Calculated properties

According to LDA, the neutral point defect Vac_{Pb} in PbTe2 [Pa-3] (calculated in a cell of 24 atoms) has a computed gap between filled and empty levels of 0.000 eV.

At the SG4 level, a LuB2C(0 1 0) slab [Pbam] (13.5-Å-thick slab) (remark: doubtful: it includes the strain energy of another functional's geometry) shows a surface energy of 3.46 J/m2.

According to r²SCAN, a Rb3TaSe2Po2(1 1 0) slab [Fmm2] (21.2-Å-thick slab) has an electron affinity of 3.19 eV.

At the GGA-PBEsol level, the point defect Au_{Ag} in LaAgO [P4/nmm] (substituted fraction x = 1/8) shows a substitution energy of -0.70 eV.